Computed values

Task: estimate the r²SCAN result for hexagonal Cu2Mg3Ca in P6/mmm.
Answer: 3d-projected local density of states at the Fermi level per eV per calcium atom 0.54 and 3d-projected local density of states at the Fermi level per eV per copper atom 0.049

Task: estimate the r²SCAN result for orthorhombic PdSrO2 in Cmme.
Answer: 4d-projected local density of states at the Fermi level per eV per strontium atom 0.022, 4d-projected local density of states at the Fermi level per eV per palladium atom 0.76 and 2p-projected local density of states at the Fermi level per eV per oxygen atom 0.33

Task: estimate the r²SCAN+rVV10 result for tetragonal Bi4CuRh3Sr2 in P-4m2.
Answer: 4d-projected local density of states at the Fermi level per eV per strontium atom 0.42, 4d-projected local density of states at the Fermi level per eV per rhodium atom 0.81, 3d-projected local density of states at the Fermi level per eV per copper atom 0.15, 6s-projected local density of states at the Fermi level per eV per bismuth atom 0.069 and 6p-projected local density of states at the Fermi level per eV per bismuth atom 0.50

Q: What does r²SCAN give for orthorhombic SnY6S4 in Cmcm?
A: The 4d-projected local density of states at the Fermi level per eV per yttrium atom is 0.62, the 5s-projected local density of states at the Fermi level per eV per tin atom is 0.007, the 5p-projected local density of states at the Fermi level per eV per tin atom is 0.16 and the 3p-projected local density of states at the Fermi level per eV per sulfur atom is 0.055.

Task: estimate the r²SCAN result for tetragonal Pd14TiZr in P4/mmm.
Answer: 4d-projected local density of states at the Fermi level per eV per zirconium atom 0.44, 3d-projected local density of states at the Fermi level per eV per titanium atom 0.72 and 4d-projected local density of states at the Fermi level per eV per palladium atom 0.76

Task: estimate the r²SCAN result for monoclinic NbZr2C2 in C2/m.
Answer: 4d-projected local density of states at the Fermi level per eV per zirconium atom 0.53, 4d-projected local density of states at the Fermi level per eV per niobium atom 0.97 and 2p-projected local density of states at the Fermi level per eV per carbon atom 0.087

Task: estimate the r²SCAN result for ZrNi15Ge4 in P4/mmm.
Answer: 4d-projected local density of states at the Fermi level per eV per zirconium atom 0.14, 3d-projected local density of states at the Fermi level per eV per nickel atom 0.57, 4s-projected local density of states at the Fermi level per eV per germanium atom 0.023 and 4p-projected local density of states at the Fermi level per eV per germanium atom 0.12

Q: What does r²SCAN give for orthorhombic Pt5Rh6Ta in Cmmm?
A: The 5d-projected local density of states at the Fermi level per eV per tantalum atom is 0.32, the 4d-projected local density of states at the Fermi level per eV per rhodium atom is 1.28 and the 5d-projected local density of states at the Fermi level per eV per platinum atom is 0.81.